Formula & Space group & System & Theory & Remark & Result \\
\hline
TiW₁₈O₃₈ (titanium tungsten oxide) & No. 143 & - & r2SCAN meta-GGA & - & shear modulus 136 GPa; Young's modulus 343 GPa \\
Ni-Be-Zn compound Ni₂BeZn & No. 123 & - & r2SCAN meta-GGA & - & formation energy -0.34 eV/atom \\
Li3GaH & Pm-3m & - & r2SCAN meta-GGA & - & net magnetic moment 0.00 μB/atom \\
Cd₄BeTe₅ (cadmium beryllium telluride) & No. 82 & - & r2SCAN+rVV10 & - & calculated band gap 1.58 eV \\
KNa4Ca4(AsO4)4F & I-4 & - & r2SCAN meta-GGA & - & volume 13.4 Å³/atom \\
ZnGeN₂ (zinc germanium nitride) & No. 29 & (110)-oriented surface & r2SCAN meta-GGA & - & surface energy 1.84 J/m2 \\
ordered Mg₀.₅Zn₀.₅S & No. 115 & - & HSE06 hybrid DFT & - & formation energy -1.26 eV/atom \\
Te3S & P3121 & temperature: 300 & r2SCAN+rVV10 & - & lattice thermal conductivity in its best direction at 300 K by the Boltzmann equation in r2SCAN 1.63 W/(m K); mean lattice thermal conductivity with one isotope of each element at 300 K by the Boltzmann equation in r2SCAN 1.11 W/(m K); share of the heat-carrying phonons' scattering that is by four-phonon collisions at 300 K by the Boltzmann equation in r2SCAN 8.3 %; free path beyond which half of the heat is carried at 300 K by the Boltzmann equation in r2SCAN 17.6 nm; lattice thermal conductivity along a at 300 K by the Boltzmann equation in r2SCAN 0.84 W/(m K); lattice thermal conductivity along b at 300 K by the Boltzmann equation in r2SCAN 0.84 W/(m K) \\
TlAuS (thallium gold sulfide) & No. 51 & start: HSE06 & G0W0@HSE06 (with r2SCAN's spin-orbit coupling added) & - & least direct gap by G0W0 from HSE06 with spin-orbit coupling 0.96 eV; excess of the least direct gap over the band gap by G0W0 from HSE06 with spin-orbit coupling 0.21 eV \\
WMoGe2As2 & Cm & - & HSE06 hybrid DFT & without spin-orbit coupling & calculated band gap 0.12 eV \\
Zr₂CN & No. 166 & spin-orbit: if heavy & r2SCAN meta-GGA & - & phonon-limited resistivity at 300 K along the best direction in r2SCAN, with any correction for spin-orbit coupling 12.59 μΩ cm; ratio of the highest to the lowest resistivity by direction in r2SCAN, with any correction for spin-orbit coupling 1.04; phonon-limited resistivity at 77 K by Ziman's formula in r2SCAN, with any correction for spin-orbit coupling 0.80 μΩ cm; rise of the phonon-limited resistivity with temperature at 300 K in r2SCAN, with any correction for spin-orbit coupling 0.475 % per K; Drude lifetime of the electrons at 300 K in r2SCAN, with any correction for spin-orbit coupling 8.9 fs; plasma energy in r2SCAN, with any correction for spin-orbit coupling 6.55 eV \\
LuHf₃C₄ (lutetium hafnium carbide) & No. 65 & - & r2SCAN meta-GGA & - & bulk modulus 216 GPa \\
NdInO3 & P63cm & - & r2SCAN+rVV10 & - & bulk modulus 152 GPa \\
Hf₃C₂N & No. 12 & - & r2SCAN meta-GGA & - & density 13.01 g/cm³; energy above competing phases -4 meV/atom; cohesive energy 7.94 eV/atom; states at Fermi level 0.17 per eV per atom \\
rock-salt ScP & Fm-3m & - & r2SCAN, with independent particles & - & film's extinction coefficient k at 365 nm 2.04; film's refractive index n at 365 nm 2.88 \\
NaAs (sodium arsenide) & No. 123 & - & r2SCAN meta-GGA & - & volume 19.7 Å³/atom \\